We ran r2SCAN+rVV10//rev-vdW-DF2 on breakdown of Hf(CH₃)₂ already adsorbed on Hf/N-terminated HfN(100) into Hf(CH₃)* and CH₃* (remark: this method puts whole depositions too far uphill) and found that its ΔE of reaction with adsorbates at infinite separation is 0.81 eV.

We ran BEEF-vdW on rev-vdW-DF2 geometries on an ordered monolayer of the carboxylic acid C5H10O2 (R-COOH → RCOO* + ½ H2, R = butyl) on bare Ru(10-10) substrate (remark: this kind of calculation missed its lab check) and found that its preferred areal density based on per-molecule energy (3.49 versus 4.36) is 4.36 molecules/nm².

We ran r2SCAN-D4/SMD//B3LYP-D4 on Si–O bond cleavage in Si(OH)₂F-OSi(OH)₃ (a cluster model of SiO₂) by H₃PO₄ in aqueous solution (microsolvated by 4 extra waters, 1 mol/L etchant, associative route) (remark: this method missed its lab check) and found that its Gibbs free energy change from the separated reactants to the product complex at 25 °C is 20.5 kJ/mol.

We ran r2SCAN+rVV10 on the band of the bend of OH bonded to three Al (the highest in wavenumber of 4 such; 3 modes per cell) at the reacting site after the step O-H* + HfCl4 → O-HfCl3* + HCl on hydroxylated α-Al₂O₃(1-102) (4.1 terminal OH/nm², 4.1 bridging OH/nm²) (computational cell 1.2 nm² in area) (remark: such values missed their lab check in r2SCAN+rVV10; the product may have lower forms) and found that its mean harmonic wavenumber weighted by IR intensity is 1225 cm^-1 and its harmonic vibrational frequency upon H-to-D isotopic substitution is 898 cm^-1.

When hexagonal wurtzite Zn₀.₆₇Mg₀.₃₃O having Na on 8.33% of its cation sites and compensating vacancies on 4.17% of its O sites (single-domain, fully relaxed Zn₂₈Mg₁₆Na₄O₄₆ supercell, one special quasi-random structure) is calculated with r2SCAN+rVV10 (remark: not checked against measurements), the C11 is 165 GPa, the C12 is 98 GPa, the C13 is 85 GPa, the C33 is 148 GPa and the C44 is 36 GPa.

When a Si dangling bond (backed by two Si and one O) near the interface of Al2O3 on Si(001) (0.6 Å into the Si from interface 2, the lower (001) face of Si against Al2O3, total charge 0, reaction: Si-H + H′2 → Si-H′ + HH′) is calculated with r2SCAN + harmonic transition-state theory (remark: one path at one site in one model; only H's modes are counted; no tunnelling; the same calculation in HSE06 missed its lab check), the forward H/D kinetic isotope effect at 125 °C is 2.7, the forward H/D kinetic isotope effect at 400 °C is 2.3, the KIE (kH/kD) of the reverse reaction at 125 °C is 2.9 and the KIE (kH/kD) of the reverse reaction at 400 °C is 2.3.

When a neutral Bi atom on Si's site in bromine-terminated Si(001)-2×1 surface (slab model with a 2.36 nm² lateral cell) is calculated with r2SCAN+rVV10 (remark: this method missed its lab check), the ΔE(9→6), negative when favorable is 0.01 eV and the segregation energy, layer 9 → top layer, referenced to ½ Br₂ for the Br released from that site, negative if favourable is -0.53 eV.

We ran r2SCAN molecular dynamics on the recoil ejection of F from the surface of amorphous HfO₂ initially with 6.7 OH per nm², after 3.3 per nm² of the OH were replaced with F (fluorine at a depth of 1.93 Å from the slab's highest atom, attached through 2 F–Hf bonds, recoiling perpendicularly outward, 0 K, 1.19 nm² cell) (remark: not checked against measurements; the fragment may still share charge with the slab where its flight was stopped; a learned potential made the glass; from the kinematics of one elastic head-on hit from behind, so not a sputtering threshold) and found that its kinematic minimum of the He ion energy for producing the threshold recoil is 16.7 eV, its kinematic minimum of the Ne ion energy for producing the threshold recoil is 9.64 eV, its kinematic minimum of the Ar ion energy for producing the threshold recoil is 11.0 eV, its kinematic minimum of the Kr ion energy for producing the threshold recoil is 16.0 eV, its kinematic minimum of the Xe ion energy for producing the threshold recoil is 21.8 eV and its electron energy at which the maximum energy transfer T_max equals the threshold recoil energy is 77.5 keV.

When the reaction AlHF2* → AlHF* + F* on Al/Ru-terminated RuAl(110) is calculated with rev-vdW-DF2 (remark: this method missed its lab check; the top lies below the separated reactants or products), the forward activation barrier from the adsorbed reactant is 0.49 eV and the Ea,app (from the gas-phase reactant) is -2.21 eV.

When Te on Si's site next to interstitial O in diamond cubic Si [Fd-3m] (net spin 0 μB at charge +2 and 1 μB at charge +1) is calculated with DD-r2SCAN (remark: such barriers missed their lab check, and real ones can be far lower), the Eb (Marcus), electron capture, q = +2 is 1.02 eV and the classical thermal barrier for hole capture from the 1D configuration-coordinate model, starting charge state +1 is 2.50 eV.

When the band of the skeletal bend at N bonded to two C, Ir and Ti (mixed with the skeletal bend at Ti bonded to three Ir and three N; the lower in wavenumber of 2 such; 2 modes per cell) at the reacting site after the step Ti(NMe2)4 → Ti(NMe2)3* + NMe2* on adsorbate-free Ir(111) (computational cell 1.0 nm² in area) is calculated with r2SCAN+rVV10 (remark: the product may have lower forms), the contribution of the assigned motion to the band is 46 %.

We ran optB86b-vdW on r2SCAN geometries on an Al atom occupying a Si lattice site (Al_Si) in nickel silicide (NiSi₂) [Fm-3m, cubic] (chemical potentials bounded by the elemental phases or spontaneous vacancy formation, competing compounds not considered) (remark: not checked against measurements) and found that its solution energy of Al under Ni-rich conditions, relative to bulk Al is -1.29 eV and its solution energy of Al under Si-rich conditions, relative to bulk Al is -0.79 eV.